First-principles data

DFT-r2SCAN predicts that an O atom (bonded to 4 In; 2.51 Å from the defect) at an O vacancy with one H 2.3 Å away (charge -1; as H on metal; the missing O was bonded to 3 In; the metals nearest to the vacant site are In at 1.3 Å, In at 2.0 Å, In at 2.5 Å, In at 3.7 Å and In at 3.8 Å) in amorphous In-Ga oxide (In:Ga = 3:1) (remark: not checked against measurements; a learned potential made the glass; the structure isn't a minimum in HSE06; it may ionize in a larger cell; metals trap two of the electrons, and in HSE06 such forms are almost never as stable as charge +1; without the cell's charged background, about 0.2 eV higher per unit of positive charge; with the core hole its sign may differ) has an initial-state O 1s binding-energy shift (relative to its element's mean in the defect-free film) of 0.13 eV and an initial-state O 1s binding-energy shift (relative to the same atom without the defect) of 0.02 eV.
harmonic transition-state theory on optB88-vdW//rev-vdW-DF2 gives the reaction HfCp2(NH)* → HfCp2N* + H* on Hf/N-terminated HfN(100) (remark: the same calculation in rev-vdW-DF2 missed its lab check on barriers; an adsorbate's ring lies on the surface, and has nearly left its metal) a log10 of the forward rate constant in s⁻¹ (200 °C) of -5.9, a log10 of the forward rate constant in s⁻¹ (300 °C) of -2.7, a log10 of the forward rate constant in s⁻¹ (400 °C) of -0.4 and a log10 of the backward rate constant in s⁻¹ (300 °C, per site at unit coverages) of -2.5.
LAK on r2SCAN geometries gives an In atom (bonded to 6 O; 3.98 Å from the defect) at an O vacancy (charge +2; the missing O was bonded to 3 In and 1 Ga; nearest metals Ga at 1.8 Å, In at 2.1 Å, In at 2.1 Å, In at 2.6 Å and Ga at 3.8 Å) in amorphous In-Ga oxide (In:Ga = 2:1) (remark: such values missed their lab check, which had only other elements; a learned potential made the glass; includes a lasting rearrangement of the glass; the sign means little, as η is near 1) a quadrupole coupling C_Q of ¹¹⁵In of -269 MHz.
DFT-HSE06 gives Si at a substitutional site complexed with S at a substitutional site in cubic diamond (carbon) (charge -1, spin 1/2, about Cs symmetry, nucleus: S with 3 C at 1.72 to 1.97 Å and 1 Si at 1.93 Å, part of the defect, 1.97 Å from the atom with the most spin) (remark: the isotropic part lacks core polarization) an isotropic ³³S hyperfine coupling a of 154 MHz and an axial ³³S hyperfine coupling b (A∥ = a + 2b) of 24.3 MHz.